Computed values

compound; space group; case; theory; remark; result
ScPdAg; I4mm; -; r²SCAN; -; "electronic DOS in a window of about ±0.2 eV centered on the Fermi energy 0.579 states/eV per atom; mean carrier speed at the Fermi energy 4.328 10⁵ m/s"
SrNi2Ga2; Fddd, no. 70; (001) surface, 9.4 Å thick film; r²SCAN; -; electronic DOS in a window of about ±0.2 eV centered on the Fermi energy 0.612 states/eV per atom
Rh8Sn; I4/mmm; (001) surface, 7.7 Å film; HSEsol; doubtful: the k-mesh, or the interpolation on it, may be too coarse; electronic DOS in a window of about ±0.2 eV centered on the Fermi energy 0.887 states/eV per atom
Nb2Mo; I4/mmm; (001) surface, 19.4 Å film; HSE06; -; electronic DOS in a window of about ±0.2 eV centered on the Fermi energy 0.678 states/eV per atom